DFT results

formula	space group	theory	remark	formation energy [eV atom⁻¹]
scandium indium gallium nitride Sc2InGaN4	R3m, rhombohedral	RPA@r2SCAN	-	-1.03
Ti2GeC MAX phase	P63/mmc	PET-OMat-S (machine-learned potential)	-	-0.84
LaScO3	P63/mmc	SevenNet-0 (machine-learned potential)	-	-3.52
Sc4PN3	Pm-3m, cubic	r²SCAN	-	-1.70
Ti2MoNi intermetallic	P4/mmm, tetragonal	r²SCAN	-	-0.27
MoNa2O2S2	C2/c, monoclinic	HSE	-	-1.45
lithium copper rhodium sulfide Li2CuRh3S6	R-3, rhombohedral	rMS-RPBEl	-	-0.56
MoAg8 intermetallic	I4/mmm, tetragonal	GGA-PBEsol	-	0.31
AuLu2LiO2Te2	P-4m2, tetragonal	MACE-MPA-0 (machine-learned potential)	-	-2.05
lutetium gallium germanide LuGa2Ge2	I4/mmm, tetragonal	r²SCAN	-	-0.12
InAlSi2S6	Cm, monoclinic	DFT-LDA	-	-0.77
FeBe3 intermetallic	P4/mmm, tetragonal	r2SCAN-L	not the ground state; doubtful: it relaxed to a cell whose proportions differ from the given one's by over 8%	-0.18
AlB2N3	Imm2, orthorhombic	DFT-LDA	-	-1.41
MoNi5 intermetallic	P-62m, hexagonal	HSE	-	0.16
titanium tantalum aluminum carbide Ti3TaAl2C2	P3m1, trigonal	r2SCAN+D3(BJ)-ATM+SOC	-	-0.80
Mo2LaGe2C	P4/mmm, tetragonal	r2SCAN+SOC	-	-0.48